Compound	Case	Functional	Remark	Increase in inverse thermal conductivity at 300 K [m K/kW]
β-trisilicon tetranitride	Sb atom occupying a Si lattice site, charge state -1, off-site Sb (interstitial–vacancy-like), free-carrier scattering neglected, defect concentration 1×10²⁰ cm⁻³, directionally averaged	HSE06 (partly with r2SCAN force constants) + T-matrix and Boltzmann transport	the same calculation in r2SCAN missed its lab check on dopants that give free carriers; the defect's scattering is probably a little low; this method makes the pure crystal's conductivity far too high	11